DFT results

| Formula | System | Theory | Remark | Fluorine binding energy (positive when bound, relative to the free atom) for a midgap Fermi level in amorphous In$_{2}$O$_{3}$ [eV] | Binding energy of F relative to a free F atom (positive if bound), Fermi level at the CBM of amorphous In$_{2}$O$_{3}$ [eV] |
|---|---|---|---|---|---|
| defect complex of Al_In and F near the interface of amorphous HfO$_{2}$ on amorphous In$_{2}$O$_{3}$ | distance from interface 1 into the amorphous In$_{2}$O$_{3}$: 3.0 Å | DFT (r2SCAN) | one site in one model; includes a wider rearrangement of the stack; not checked against measurements | 3.50 | 4.41 |